Calculated properties

Formula & Symmetry & System & Theory & Remark & Bulk modulus [GPa] & experimental value \\
\hline
Al1 B1 Cu2 S4 & P1 & - & SevenNet-0 (machine-learned potential) & - & 92 & - \\
O6 Rh2 Sr1 & P$\bar{3}$1m & - & MACE-MPA-0 (machine-learned potential) & - & 81 & - \\
Li2 S4 Sc1 Y1 & P2/m & - & SevenNet-0 (machine-learned potential) & - & 50 & - \\
Ag2 S2 Si1 Te2 Zn1 & Cm & - & PET-MAD-S 1.6 (machine-learned potential) & - & 50 & - \\
Al1 As1 B3 P3 & Pmm2 & - & GFN1-xTB (tight binding) & - & 127 & - \\
Al1 Rh2 Ti1 & Fm$\bar{3}$m & on the lattice of TiCo2Al & r2SCAN & - & 376 & - \\
Co3 Fe4 Mn1 & Pmmm & - & PBEsol & doubtful & 201 & - \\
Fe1 N1 Ti2 & P6$_{3}$/mmc & - & PBEsol & - & 187 & - \\
Rb3 Si1 Te3 & C2/m & - & PBEsol & - & 14 & - \\
C$_{7}$H$_{6}$FN$_{3}$O$_{4}$S$_{2}$ & P1 & - & r²SCAN+D3(BJ) & - & 15 & - \\
cubic BaTiO$_{3}$ & Pm$\bar{3}$m & - & r2SCAN & - & 181 & bulk modulus 200 GPa (cubic perovskite) \\
Ge1 Hf3 Si2 Zr3 & P$\bar{6}$2m & on the lattice of Hf3Ti3GeSi2 & PET-OMat-S (machine-learned potential) & - & 198 & - \\
Al2 Fe1 Rh1 & P4/mmm & - & r2SCAN & - & 200 & - \\
Fe1 Ni2 Ti1 & I4/mmm & on the lattice of TiFePt2 & PBEsol & doubtful & 69 & - \\
Ag1 Mo1 Pt1 & Cmmm & - & HSE06 & - & 194 & - \\
Ga1 Rh2 Si1 Y1 & P4/nmm & - & MACE-MPA-0 (machine-learned potential) & - & 129 & - \\
Cu3 Pt1 Zn1 & C2/c & - & PET-OMat-S (machine-learned potential) & - & 148 & - \\
Pd3 Ru1 & Pm$\bar{3}$m & - & LDA & - & 259 & - \\
Fe3 O5 Sr2 & Cmmm & - & PET-OMat-S (machine-learned potential) & - & 89 & - \\
Ba1 Rh3 Zn2 & P6/mmm & - & PET-OMat-S (machine-learned potential) & - & 104 & - \\
Pd4 W1 & I4/m & - & SevenNet-l3i5 (machine-learned potential) & - & 201 & - \\
B4 In1 N5 & I$\bar{4}$ & - & r2SCAN & - & 306 & - \\
Ni2CoCuIn8 & P422 & on the lattice of Ni2AgCuIn8 & PET-OMat-S (machine-learned potential) & - & 39 & - \\
WSn2 & Fddd & - & r2SCAN & - & 136 & - \\